Simulation summary

- NbWSSe3 (P3m1): PBE+D3(BJ) average volume per atom 19.8 A^3/atom
- SbAl3PAs3 (Pm): PET-OMAD-S (machine-learned potential) average volume per atom 22.9 A^3/atom